Computed values

gas-phase reaction Ru(chd)(CO)2 + cyclo[NHSiH2NHSiH2] → RuH(cyclo[NSiH2NHSiH2])(chd)(CO)2, second reactant: a molecular model of a silazane ring of two Si; surface modeled: silicon nitride; chd: 1,3-cyclohexadiene by ωB97X-D3(BJ) (remark: the pair has a much lower bound form, so the molecule may stay on the site instead; a structure keeps a stray imaginary mode) → ZPE contribution to the enthalpy of reaction -2.0 kJ/mol